ScNbIr2Sb2 [Pmn21], 121Sb Mössbauer spectrum by r2SCAN => average Mössbauer isomer shift (IS) referenced to InSb 2.65 mm/s
Sb$_{3}$SCl$_{7}$ [Cm, #8], Mössbauer hyperfine parameters of 121Sb by r²SCAN+rVV10 => average Mössbauer isomer shift (IS) referenced to InSb -7.59 mm/s
InCa$_{3}$Sb$_{3}$ [Pnma, #62], Mössbauer hyperfine parameters of 121Sb by r²SCAN+rVV10 => average Mössbauer isomer shift (IS) referenced to InSb 0.89 mm/s
IrSr$_{3}$Sb$_{3}$ [C2/m, #12], Mössbauer hyperfine parameters of 121Sb by r²SCAN+rVV10 => average Mössbauer isomer shift (IS) referenced to InSb 0.90 mm/s
Ag$_{3}$BaSb$_{2}$ [C2/m, #12], Mössbauer hyperfine parameters of 121Sb by r²SCAN+rVV10 => average Mössbauer isomer shift (IS) referenced to InSb 0.44 mm/s
Pd$_{15}$CrSb$_{4}$ [P4/mmm, #123], Mössbauer hyperfine parameters of 121Sb by r2SCAN => average Mössbauer isomer shift (IS) referenced to InSb 0.58 mm/s
Sb$_{4}$Te$_{2}$Se [R$\bar{3}$m, #166], Mössbauer hyperfine parameters of 121Sb by r²SCAN+rVV10 => average Mössbauer isomer shift (IS) referenced to InSb -4.59 mm/s
ThSb$_{2}$ (thorium diantimonide) [P4/nmm, #129], Mössbauer hyperfine parameters of 121Sb by r²SCAN+rVV10 => average Mössbauer isomer shift (IS) referenced to InSb -0.12 mm/s
Cr$_{3}$Cu$_{3}$Li$_{4}$Sb$_{2}$O$_{16}$ [Cm, #8], Mössbauer hyperfine parameters of 121Sb by r2SCAN => average Mössbauer isomer shift (IS) referenced to InSb 7.29 mm/s
ZrScLa$_{2}$Sb$_{4}$ [P2/m, #10], Mössbauer hyperfine parameters of 121Sb by r²SCAN+rVV10 => average Mössbauer isomer shift (IS) referenced to InSb 1.20 mm/s
SnSb$_{4}$Te$_{7}$ [P$\bar{3}$m1, #164], Mössbauer hyperfine parameters of 121Sb by r²SCAN+rVV10 => average Mössbauer isomer shift (IS) referenced to InSb -6.14 mm/s
Ni$_{3}$TiSb$_{2}$P$_{6}$O$_{24}$ [R3, #146], Mössbauer hyperfine parameters of 121Sb by r2SCAN => average Mössbauer isomer shift (IS) referenced to InSb -1.79 mm/s
NiUSb$_{2}$ [P4/nmm, #129], Mössbauer hyperfine parameters of 121Sb by r2SCAN => average Mössbauer isomer shift (IS) referenced to InSb 0.41 mm/s
SnNa$_{4}$KSb$_{3}$ [P2$_{1}$/c, #14], Mössbauer hyperfine parameters of 121Sb by r²SCAN+rVV10 => average Mössbauer isomer shift (IS) referenced to InSb 0.37 mm/s
SbS$_{2}$ [C2/m, #12], Mössbauer hyperfine parameters of 121Sb by r²SCAN+rVV10 => average Mössbauer isomer shift (IS) referenced to InSb -6.14 mm/s
GeSb$_{4}$S$_{7}$ [P2$_{1}$/m, #11], Mössbauer hyperfine parameters of 121Sb by r²SCAN+rVV10 => average Mössbauer isomer shift (IS) referenced to InSb -5.78 mm/s
ZnCaSb$_{2}$ [Pnma, #62], Mössbauer hyperfine parameters of 121Sb by r²SCAN+rVV10 => average Mössbauer isomer shift (IS) referenced to InSb -0.28 mm/s
ordered LaNi$_{2}$Sb$_{1.5}$As$_{0.5}$ [P$\bar{4}$m2, #115], Mössbauer hyperfine parameters of 121Sb by r2SCAN => average Mössbauer isomer shift (IS) referenced to InSb 1.65 mm/s
Rh$_{2}$NbYSb$_{2}$ [Pmn2$_{1}$, #31], Mössbauer hyperfine parameters of 121Sb by r2SCAN => average Mössbauer isomer shift (IS) referenced to InSb 2.22 mm/s
AlSb$_{2}$Se$_{2}$Cl$_{4}$ [P$\bar{1}$, #2], Mössbauer hyperfine parameters of 121Sb by r²SCAN+rVV10 => average Mössbauer isomer shift (IS) referenced to InSb -5.60 mm/s
CoFeSb$_{6}$ [C2/m, #12], Mössbauer hyperfine parameters of 121Sb by r2SCAN => average Mössbauer isomer shift (IS) referenced to InSb -0.67 mm/s
Rh$_{4}$Ca$_{2}$GeSb$_{3}$ [P$\bar{4}$m2, #115], Mössbauer hyperfine parameters of 121Sb by r2SCAN => average Mössbauer isomer shift (IS) referenced to InSb 1.94 mm/s
KSb$_{2}$O$_{8}$P [C2/c, #15], Mössbauer hyperfine parameters of 121Sb by r2SCAN => average Mössbauer isomer shift (IS) referenced to InSb 8.49 mm/s
MgLaSb$_{2}$ [P4/nmm, #129], Mössbauer hyperfine parameters of 121Sb by r²SCAN+rVV10 => average Mössbauer isomer shift (IS) referenced to InSb 0.06 mm/s
ordered NiSb$_{0.75}$As$_{0.25}$ [P$\bar{6}$m2, #187], Mössbauer hyperfine parameters of 121Sb by r2SCAN => average Mössbauer isomer shift (IS) referenced to InSb 0.56 mm/s
Zn$_{3}$LaSb$_{3}$ [P6$_{3}$/mmc, #194], Mössbauer hyperfine parameters of 121Sb by r²SCAN+rVV10 => average Mössbauer isomer shift (IS) referenced to InSb 1.28 mm/s
weberite cadmium pyroantimonate, Mössbauer hyperfine parameters of 121Sb by r2SCAN => average Mössbauer isomer shift (IS) referenced to InSb 8.66 mm/s
Pt$_{5}$Mg$_{4}$Sb$_{4}$ [R3m, #160], Mössbauer hyperfine parameters of 121Sb by r2SCAN => average Mössbauer isomer shift (IS) referenced to InSb 0.66 mm/s
La$_{10}$Sb$_{3}$Se$_{7}$ [C2/m, #12], Mössbauer hyperfine parameters of 121Sb by r²SCAN+rVV10 => average Mössbauer isomer shift (IS) referenced to InSb 1.16 mm/s
Ti3Ni2Pd2Sb4 [Pm], 121Sb Mössbauer spectrum by r2SCAN => average Mössbauer isomer shift (IS) referenced to InSb 1.79 mm/s
ScLa$_{3}$Sb$_{5}$ [P6$_{3}$/mcm, #193], Mössbauer hyperfine parameters of 121Sb by r²SCAN+rVV10 => average Mössbauer isomer shift (IS) referenced to InSb 0.25 mm/s
Ni$_{4}$Ti$_{3}$Sb$_{4}$ [I$\bar{4}$2m, #121], Mössbauer hyperfine parameters of 121Sb by r2SCAN => average Mössbauer isomer shift (IS) referenced to InSb 2.26 mm/s